Simulation summary

Crystal	Space group	Case	Functional	Remark	Result
a free-standing (001) film of 12 cation layers cut from tetragonal (P42/nmc) HfO2	-	indexed on a 3.6 × 3.6 × 5.2 Å cell, bare	one-shot HSE06 on r2SCAN+rVV10 orbitals and geometries	not checked against measurements; the k-mesh can miss a band edge	energy from the valence band maximum to the vacuum level (average of both surfaces) 8.46 eV; mean electron affinity of the two faces 2.95 eV; computed VBM–CBM gap (counting any surface states) 5.52 eV
bare Ru(0001)	-	reaction Ru(EtCp)2 → C14H17Ru* + H* (by C-H scission; Ru(EtCp)2 = bis(ethylcyclopentadienyl)ruthenium) at a full inhibitor layer of butylamine (bound by BuNH2 → C4H10N* + ½ H2; 2.5 per nm²), 1.57 nm² cell, gas at 10 Pa	transition-state theory on rev-vdW-DF2//r2SCAN+rVV10	not checked against measurements; an unconfirmed saddle; with estimated vibrations	E_a(from adsorbed state, 250 °C) in the Arrhenius rate law 0.81 eV; base-10 logarithm of the unimolecular rate constant from the adsorbed state in s⁻¹ at 250 °C 5.0; base-10 logarithm of the reverse rate coefficient in s⁻¹ at 250 °C 6.0; log10 of the reaction probability per impingement at T = 250 °C -7.0
acetic acid adsorbed on diamond(100)-(2×1), with one H on each dimer atom	-	0.99 intact molecules per nm²	r2SCAN+rVV10	-	sum of the net atomic Bader charges over the adsorbate -0.01 e; adsorbate-induced shift of the vacuum level -0.10 eV
CuAu-ordered Ga₀.₅Al₀.₅As	P4̄m2	Ge_As, ordered phase of the alloy	DD-RSH-CAM	a further charge may be stable; this method missed its lab check	maximum stable charge state, q_max 0.00 e; lowest stable charge state -1 e
brookite TiO₂(100) (Pbca, free-standing slab, 6 cation layers)	-	Miller indices referred to a 9.2 × 5.4 × 5.1 Å cell, 1 HCl adsorbed per 28 Å² surface cell on each side	r2SCAN+rVV10	not checked against measurements; these methods wrongly put other TiO2 phases below rutile	energy relative to bulk rutile (P42/mnm) and isolated HCl at 0 K 146.6 meV per cation; relative energy of the corresponding bulk phase (bulk rutile, P42/mnm, taken as zero) -15.8 meV per cation
Ir1 Lu1 Si1	Pnma	r²SCAN meta-GGA geometry, axes labelled c, a, b from longest to shortest	DFT-r2SCAN	-	Sharvin conductance per unit area through the (111) plane 0.254 ×10¹⁵ S/m²
change from [CrO₂Cl₂(H₂O)₂] (distorted octahedron, spin multiplicity 1) to [CrO₂Cl₂(H₂O)] (trigonal bipyramid, spin multiplicity 1) in aqueous medium	-	equation balanced using liquid H2O	ωB97M-V/SMD//B3LYP-D4 with no outer waters	not checked against measurements	Gibbs energy change under standard-state conditions at 25 °C -3.3 kJ/mol
transition state for HCl + Si(NH₂)₄ → NH₃ + SiCl(NH₂)₃ in the gas phase	-	singlet path, step 1 of 2; second reactant: a molecular model of an amino group; surface modeled: silicon nitride	ωB97X-D3(BJ)	-	distance between the Si and Cl atoms that become bonded in the reaction 3.58 angstrom; Si–Cl Mayer BO (bond made in the reaction) 0.07
CsCl-type RuAl	-	Au_Al	DFT-PBEsol	not checked against measurements	formation energy relative to the unstrained crystal at -1.5% hydrostatic volume strain 100 meV; formation energy relative to the unstrained crystal at +1.5% hydrostatic volume strain -93 meV; E_f(ε) − E_f(0) for biaxial strain ε = -2% in the (001) plane 130 meV; E_f(ε) − E_f(0) for biaxial strain ε = +2% in the (001) plane -136 meV; strain-induced shift in formation energy, uniaxial stress along [100], ε = -1% 22 meV; strain-induced shift in formation energy, uniaxial stress along [100], ε = +1% -24 meV
the gas-phase dissociative ionization e⁻ + Mo(NtBu)2H → Mo(NtBu)2⁺ + H + 2 e⁻	-	-	B2GP-PLYP-D3(BJ)//ωB97X-D3(BJ)	not checked against measurements; spin-contaminated	minimum energy thermochemically required for the reaction at 0 K 9.65 eV
(2×1)-reconstructed Ge(100) carrying one Cl on every dimer atom	-	etch step (*Ge)2GeCl2 + HCl(g) → (*Ge)GeCl3 + *GeH (HCl breaking the Ge-Ge back bond; once the site has reacted with 1 Cl2), simulation cell with a 1.28 nm² cross-section parallel to the surface	transition-state theory on RPBE//r2SCAN+rVV10	r2SCAN+rVV10 missed its lab check on barriers; a lower path may exist; includes the strain of a crowded layer	log10 of the pseudo-first-order rate constant in s⁻¹ per free site, from the gas at 1 Torr and 25 °C -17.0; log10 of the pseudo-first-order rate constant in s⁻¹ per free site, from the gas at 1 Torr and 250 °C -8.2; log10 of the pseudo-first-order rate constant in s⁻¹ per free site, from the gas at 1 Torr and 600 °C -3.5
β-Si3N4(0001) with 6.0 Cl and 6.0 NH per nm²	-	recoil ejection of NH from the surface, kick along the outward normal to the group NH as a whole, which has 2 N-Si bonds to the surface and whose N lies 1.88 Å below the highest atom, 1.50 nm² cell at 0 K, one trajectory after a recoil of 11.86 eV	r2SCAN molecular dynamics	-	height gain of the NH after 4.51 fs 0.54 angstrom; height gain of the NH after 9.86 fs 1.05 angstrom; height gain of the NH after 17.16 fs 1.55 angstrom; height gain of the NH after 27.68 fs 2.03 angstrom; height gain of the NH after 42.75 fs 2.51 angstrom; height gain of the NH after 85.84 fs 3.01 angstrom
Al₂O₃-on-GaN heterostructure with (0001) substrate orientation	-	O atom (bonded to 3 Al at 1.72 to 2.00 Å; 1.9 Å from the defect's centre; 2.9 Å into the amorphous Al2O3 from the interface at the N face (000-1) of GaN) at interstitial H (charge +1; 3.5 Å into the amorphous Al2O3 from the interface at the N face (000-1) of GaN) in a stack	PBEsol ΔSCF on HSE06 geometries	atoms' shifts narrowly missed their lab check; one small model of the interface; the glass has partly ordered; includes a wider rearrangement of the stack	ΔE_B(O 1s) relative to the same atom in the defect-free system 0.61 eV; initial-state contribution to the O 1s core-level shift relative to the same atom without the defect 0.74 eV; core-hole screening contribution to the O 1s shift with respect to the same atom in the absence of the defect -0.13 eV
beta-Ga2O3	C2/m	vacancy of O next to a vacancy of O, charge 0, on the O site with 3 Ga at 1.84 to 1.94 Å, atom: O with 4 Ga at 1.93 to 2.07 Å, 3.0 Å from the defect	HSE06 ΔSCF on r2SCAN geometries	such values missed their lab check	O 1s XPS chemical shift vs. the equivalent site in the defect-free crystal -0.39 eV; O 1s XPS chemical shift vs. the mean of all oxygen sites in the defect-free crystal -0.29 eV
amorphous mixed oxide of indium, gallium and zinc in the atomic proportions 10:1:1	-	O atom (bonded to 3 In; 2.32 Å from the defect) at interstitial H (charge -1; as a hydroxyl; nearest metals In at 2.6 Å, Ga at 2.6 Å, Ga at 2.8 Å, In at 2.8 Å and In at 3.1 Å)	HSE06 on r2SCAN geometries	such values missed their lab check; a learned potential made the glass; it may ionize in a larger cell; metals trap two of the electrons, and in HSE06 such forms are almost never as stable as charge +1; includes a lasting rearrangement of the glass; the sign means little, as η is near 1	C_Q(¹⁷O) -4.11 MHz
HfO₂ in the polar orthorhombic Pca2_1 structure with Gd replacing 6.25% and Sc replacing 6.25% of the cations, charge-balanced by vacancies on 3.12% of the O sites	-	σ = 0, Hf₂₈Gd₂Sc₂O₆₂ SQS (one configuration), monodomain, direction 1 = longest axis, direction 3 = +P defined from the fluorite structure	DFT-PBEsol	not checked against measurements	elastic stiffness C11 358 GPa; elastic stiffness C22 366 GPa; elastic stiffness C33 374 GPa; elastic stiffness C23 128 GPa; elastic stiffness C13 119 GPa; elastic stiffness C12 144 GPa